First-principles data

rev-vdW-DF2 predicts that the band of the Hf-N stretch of N bonded to two C and Hf (mixed with the skeletal bend at N bonded to two C and Hf; the lower in wavenumber of 2 such; one mode per cell) at the reacting site after the step O-H* + HfCp(NMe2)3 → O-Hf(C5H5)(NMe2)2* + HNMe2 on alpha-cristobalite SiO2 (101) surface carrying 4.9 × 10¹⁴ single silanols/cm² (cell covering 1.6 square nanometres) (remark: not checked against measurements; the product may have lower forms) has an infrared intensity I⊥ (per cell, field perpendicular to the surface plane) of 0.2 km/mol.

r²SCAN+rVV10 predicts that the band of the Si-H stretch of SiH bonded to three Si (one mode per cell) at the reacting site after the step SiH4(g) → SiH3* + H* (at neighbouring atoms of two dimers in one row (bare Si and bare Ge)) on clean Si(001)-2×1 (2.4 nm² cell) (remark: not checked against measurements; the product may have lower forms) has an infrared intensity I⊥ (per cell, field perpendicular to the surface plane) of 11 km/mol.

DFT-PBEsol gives the band of the C-C stretch of CH3 bonded to C (mixed with the rock of CH3 bonded to C; antisymmetric N-C stretch of CH2 bonded to C and N; the higher in wavenumber of 2 such; one mode per cell) at the reacting site before the step O-SiH2(NEt2)* + H2O → O-SiH2(OH)* + HNEt2 (earlier: SiH2(NEt2)2 binds at O-H and loses NEt2 as HNEt2) on a-InGaZnO4 (6.9 OH/nm²) (cell covering 1.2 square nanometres) (remark: not checked against measurements; one small patch, and a learned potential made the glass) an infrared intensity I⊥ (per cell, field perpendicular to the surface plane) of 0.1 km/mol.